Calculated properties

| Compound | Symmetry | System | Theory | Remark | Result |
|---|---|---|---|---|---|
| TiNbCN | Cm | under biaxial strain of -0.75% in the (001) plane | PBEsol | - | density of states N(E) averaged over approximately EF ± 0.4 eV 0.336 states/eV per atom; energy relative to the unstrained structure 2.223 meV/atom; average in-plane stress (tensile positive) -4.504 GPa |
| W2Re2SSe7 | Pm | ε = +3.6% along [100], all other strain components zero | r²SCAN+D3(BJ) | - | density of states N(E) averaged over approximately EF ± 0.4 eV 0.378 states/eV per atom; energy relative to the unstrained structure 11.91 meV/atom; stress along the uniaxial loading direction (positive for tension) 5.078 GPa |
| CuSeS | Pca21 | under biaxial strain of +1% in the (001) plane | PBE | - | density of states N(E) averaged over approximately EF ± 0.4 eV 0.571 states/eV per atom; energy relative to the unstrained structure 1.072 meV/atom; average in-plane stress (tensile positive) 0.954 GPa |
| monoclinic CoSb2 | P21/c | [100] axis strained uniaxially by +2.4% | r²SCAN | - | density of states N(E) averaged over approximately EF ± 0.4 eV 0.235 states/eV per atom; energy relative to the unstrained structure 5.791 meV/atom; stress along the uniaxial loading direction (positive for tension) 4.140 GPa |
| Y5Si3C | P63/mcm | +3.6% uniaxial strain along [1-100] | PBE | doubtful: the average over energy may be far from the value at the Fermi level itself, and can even change the other way | density of states N(E) averaged over approximately EF ± 0.4 eV 0.578 states/eV per atom |
| Ti6CN5 | P2/m | [010] axis strained uniaxially by +3% | LDA | doubtful: the average over energy may be far from the value at the Fermi level itself, and can even change the other way | density of states N(E) averaged over approximately EF ± 0.4 eV 0.404 states/eV per atom |
| In3Au5O4 | C2/m | - | PBEsol | doubtful: the average over energy may be far from the value at the Fermi level itself, and can even change the other way | density of states N(E) averaged over approximately EF ± 0.4 eV 0.172 states/eV per atom |
| Ta6CN5 | P2/m | at a pressure of 6 GPa | PBE | - | density of states N(E) averaged over approximately EF ± 0.4 eV 0.370 states/eV per atom |